Simulation summary

Q: What does DD-PBE0 on HSE06 geometries give for an interstitial iron atom in diamond-cubic Ge (at the measured lattice, charge +1, spin 3/2, about C3v symmetry, nucleus: Ge with 4 Ge at 2.44 to 2.45 Å, 4.75 Å from the atom with the most spin, mean of 3 alike) (remark: the isotropic part lacks core polarization)?
A: The isotropic component of the germanium-73 hyperfine tensor is -1.68 MHz and the uniaxial part (A∥ − A_iso)/2 of the Ge-73 hyperfine tensor is -0.17 MHz.